First-principles data

We ran r2SCAN meta-GGA on tetragonal InAgTe2 (space group P-421m) and found that its formation energy from the elements is -0.2 eV/atom. As measured, InAgTe2 (I-42d) has a formation enthalpy of -123 kJ/mol. When cubic ruthenium aluminide (RuAl) (space group P213) is calculated with DFT (PBE) (remark: doubtful: it includes the strain energy of another functional's geometry), the formation energy from the elements is -0.4 eV/atom. Measurements on RuAl (Pm-3m) find a formation enthalpy of -120 kJ/mol, or -0.64 eV/atom.